DFT results

InGaAlN3 [P3m1], +0.75% biaxial strain in the (0001) plane / DFT (PBEsol) / m_e*: 0.14 mₑ
InGaSSe [Pm], +0.75% uniaxial strain along [100] / PBE+D3(BJ) / m_e*: 0.12 mₑ
Zn5S3SeTe [Imm2, #44], -1.5% equibiaxial strain in (001) / DFT (PBEsol) / m_e*: 0.13 mₑ
CdAlGaS4 [I-4, #82], -2% equibiaxial strain in (110) / mBJ / m_e*: 0.32 mₑ
K4ZnP2 [R-3m, #166], +1.5% shear deformation between [0001] and [1-100] / r2SCAN meta-GGA / m_e*: 0.30 mₑ
spinel cadmium chromium sulfide, +2.25% (001) biaxial strain, out-of-plane dimension fixed / DFT (PBE) / m_e*: 0.24 mₑ
γ-silicon nitride [Fd-3m, #227] / r2SCAN meta-GGA / m_e*: 0.38 mₑ [measured: Si3N4 (amorphous): electron mass = 0.5 m_e (film, approximate value)]
hexagonal tungsten trioxide [P6/mmm, #191], at 3 gigapascals / DFT (PBEsol) / m_e*: 0.24 mₑ [measured: WO3 (P21/c) at ambient pressure: electron mass = 0.9 m_e (298 K, approximate value)]
Hf3SSe5 [R3, #146], -0.5% equibiaxial strain in (0001) / SCAN / m_e*: 0.48 mₑ
ScGa2BP4 [Pm, #6], at 4 gigapascals / DFT (PBE) / m_e*: 0.51 mₑ
cassiterite (tin dioxide), +0.5% equibiaxial strain in (001) / LAK / m_e*: 0.21 mₑ [measured: unstrained SnO2 (P42/mnm): electron mass = 0.3 m_e (density-of-states)]
ZnIn2SiO6 [R-3], +3% biaxial strain in the (0001) plane / DFT (PBE) / m_e*: 0.18 mₑ
Ca3GeS [Pnma] / DFT-LDA / m_e*: 1.08 mₑ
MgS [P63mc] / DFT-LDA / m_e*: 0.24 mₑ
cubic aluminum phosphide, +1.6% equibiaxial strain in (110) / GLLB-SC (remark: doubtful) / m_e*: 0.34 mₑ
HfZrO4 (HZO) [Pmmn, #59], -1% equibiaxial strain in (001) / DFT (PBEsol) / m_e*: 0.92 mₑ